compound; symmetry; system; functional; remark; result
Au5Ag6Sn; Immm; V_Au⁰ defect (site 2 of 3), 36 atoms/cell; DFT (PBEsol); -; DOS within ~0.4 eV of EF 0.287 states/eV per atom
TaB2; P-3m1; Y_Ta defect, on 1 of 18 sublattice sites; SCAN+rVV10; -; DOS within ~0.4 eV of EF 0.296 states/eV per atom
Ag5Cu2; I4/mmm; Li substituting for Ag (site 3 of 3), 1 in 25; r2SCAN meta-GGA; -; DOS within ~0.4 eV of EF 0.270 states/eV per atom
L12 PdCu3; Pm-3m; Ir substituting for Cu, 1 in 24; N12; -; DOS within ~0.4 eV of EF 0.392 states/eV per atom
Mn6FeCo3Ge6; P312; -; r2SCAN meta-GGA; -; "DOS within ~0.4 eV of EF 0.561 states/eV per atom; spin polarization near EF -42.28 %; maximum site-projected spin moment 3.382 μ_B"
LaNiRuGe2; I-4m2; La_Ru⁰ defect, 25 atoms/cell; vdW-DF-C09; -; DOS within ~0.4 eV of EF 0.568 states/eV per atom
Pd3Al; I4/mcm; -; HSE06 hybrid DFT; -; DOS within ~0.4 eV of EF 0.332 states/eV per atom
W3P; I-42m; Se_P defect, with 25% selenium; r2SCAN+SOC; -; DOS within ~0.4 eV of EF 0.607 states/eV per atom
ScRuGa3; Pm-3m; -; DFT (PBEsol); -; DOS within ~0.4 eV of EF 0.359 states/eV per atom
LiNi2P2; I4/mmm; Al substituting for Li, 1 in 5; r2SCAN meta-GGA; -; DOS within ~0.4 eV of EF 0.453 states/eV per atom
CsCl-type LaIn; -; -; HISS; -; DOS within ~0.4 eV of EF 0.405 states/eV per atom
L12 Fe3Ge; -; Be_Fe defect, on 1 of 24 sublattice sites; SOGGA; -; "DOS within ~0.4 eV of EF 0.945 states/eV per atom; spin polarization near EF -42.65 %; maximum site-projected spin moment 2.320 μ_B"
Ir5RhPt2Al8; Fmmm; -; DFT-LDA; -; DOS within ~0.4 eV of EF 0.260 states/eV per atom
Ca2LaAlN; P4/mmm; La_Al⁰ defect, 30 atoms/cell; DFT (PBEsol); -; DOS within ~0.4 eV of EF 0.680 states/eV per atom
Ag2SnBiTe4; P2/m; -; SG4; -; DOS within ~0.4 eV of EF 0.340 states/eV per atom
Ti8C3N4; C2/m; P_C defect (site 2 of 2), on 1 of 6 sublattice sites; HISS; -; DOS within ~0.4 eV of EF 0.257 states/eV per atom
A15 Nb3Ir; -; Co_Nb defect, on 1 of 24 sublattice sites; r2SCAN meta-GGA; -; DOS within ~0.4 eV of EF 0.730 states/eV per atom
Co3Ga3Ge; R-3m; -; DFT (PBEsol); -; "DOS within ~0.4 eV of EF 0.607 states/eV per atom; spin polarization near EF -7.21 %; maximum site-projected spin moment 0.354 μ_B"
phi-AgIn2; I4/mcm; Cd substituting for Ag, 1 in 8; DFT (PBEsol); -; DOS within ~0.4 eV of EF 0.382 states/eV per atom
CaAu8Al4; C2/m; V_Al⁰ defect, 26 atoms/cell; HSEsol; -; DOS within ~0.4 eV of EF 0.295 states/eV per atom
CaAu2Ge2; I4/mmm; -; r2SCAN+SOC; -; DOS within ~0.4 eV of EF 0.300 states/eV per atom
ScCu9Ga2; C2/m; Hg_Ga defect, on 1 of 6 sublattice sites; BEEF-vdW; -; DOS within ~0.4 eV of EF 0.462 states/eV per atom
Ba5InAl5; P-6m2; -; HISS; -; DOS within ~0.4 eV of EF 0.542 states/eV per atom
Sn2SiGe3; I-4m2; -; HSE06 hybrid DFT; -; DOS within ~0.4 eV of EF 0.014 states/eV per atom
HfN; P63/mmc; -; HISS; -; DOS within ~0.4 eV of EF 0.190 states/eV per atom
La10Ge3As3; P-62m; Si_Ge defect, on 1 of 6 sublattice sites; DFT (PBEsol); -; DOS within ~0.4 eV of EF 1.026 states/eV per atom
Ba8Pt2Pd3; C2/m; -; HISS; -; DOS within ~0.4 eV of EF 0.448 states/eV per atom
La3YPt8; Cm; Ca_La defect (next to 4 La and 12 Pt), on 1 of 9 sublattice sites; r2SCAN meta-GGA; doubtful: the average over energy may be far from the value at the Fermi level itself, and can even change the other way; DOS within ~0.4 eV of EF 0.483 states/eV per atom
Sc9NbGe6; P-31m; distant dopant pair; r2SCAN meta-GGA; doubtful: the average over energy may be far from the value at the Fermi level itself, and can even change the other way; DOS within ~0.4 eV of EF 0.626 states/eV per atom
Ba2Te2SeS3; Amm2; -; DFT (PBEsol); -; "DOS within ~0.4 eV of EF 0.197 states/eV per atom; ΔH_mix relative to BaTeSe2 (P4mm) and BaTeS2 (P4mm) 6.313 meV atom⁻¹"
RhSn2; Fm-3m; Sb_Sn defect, on 1 of 16 sublattice sites; r2SCAN+SOC; -; DOS within ~0.4 eV of EF 0.336 states/eV per atom
body-centered cubic V; -; -; HSE06 hybrid DFT; -; DOS within ~0.4 eV of EF 1.283 states/eV per atom